Computed values

Compound  Space group  System  Functional  Result
GdSF  P4/nmm  -  vdW-DF2  largest atomic spin magnetic moment 6.748 μB
AuGaSn  F-43m, No. 216  -  M06-SX  density of states within about 0.2 eV of the Fermi energy 0.293 states/eV per atom; mean Fermi speed 13.02 10⁵ m/s
B3PAsSb  P3m1, No. 156  +1.6% uniaxial strain along [0001]  DFT (PBEsol)  energy relative to the unstrained structure 3.525 meV/atom; uniaxial stress σ (positive in tension) 4.912 GPa
HfTi2C2  R-3m, No. 166  -  PET-MAD-S 1.6 (machine-learned potential)  V/N 13 Å³/atom